Computed values

When Mo/Si-terminated tetragonal MoSi2(110) with one Mo atom at 0.1 Å depth replaced by S (S displaced from the lattice site after relaxation) is calculated with r²SCAN+rVV10 on rescaled rev-vdW-DF2 geometries (remark: the same calculation in rev-vdW-DF2 missed its lab check on pure metals; metastable, as the impurity lies over 1 eV lower away from the site), the substitution energy (S taken from gaseous H2S minus H2, Mo returned to solid Mo) is 0.48 eV and the segregation energy (from the like site 4.6 Å deep, negative if this site is favored) is -4.98 eV.
When Ru(C2H5)Cp(CO)2 adsorbed on Ru(10-15) precovered with 8.9 CO per nm² (periodic surface cell of 1.69 square nanometres) is calculated with RPBE//rev-vdW-DF2 (remark: the same calculation in rev-vdW-DF2 missed its lab check on clean surfaces), the adsorption energy (negative if bound) is 2.02 eV.
When ClF3 adsorbate on a clean Cu2O(111) substrate (coverage 0.81 per nm², reacted: split into Cl (on Cu) and 3 × F (on Cu), 3 Cl-F bonds opened) is calculated with r²SCAN+rVV10 (remark: not checked against measurements; the gap nearly closes, so it's sensitive to the cell and method; distant slab atoms move, so it may depend on the cell's size; the surface is metastable, as it has a lower form), the reactive adsorption energy from the gas (negative if exothermic) is -8.56 eV.
When substitutional Ba in diamond (C) (net charge -2 per defect, number density 1 x 10^20/cm^3, scattering by free charge carriers excluded) is calculated with PBEsol (partly with r²SCAN force constants) + T-matrix and Boltzmann transport (remark: the same calculation in r2SCAN missed its lab check on dopants that give free carriers; from a small supercell, whose images affect the defect strongly), the mean phonon-defect scattering rate from the mass change alone (4 THz) is 11 ns⁻¹, the mean phonon-defect scattering rate from the mass change alone (6 THz) is 340 ns⁻¹, the mean phonon-defect scattering rate from the mass change alone (8 THz) is 530 ns⁻¹, the mean phonon-defect scattering rate from the mass change alone (12 THz) is 86 ns⁻¹, the mean phonon-defect scattering rate from the mass change alone (16 THz) is 57 ns⁻¹ and the mean phonon-defect scattering rate from the mass change alone (24 THz) is 80 ns⁻¹.